Computed values

[HSE] orthorhombic Mn-Pd compound MnPd5 in Cmmm (remark: without LO-TO splitting): highest optical phonon frequency at Γ = 214 cm^-1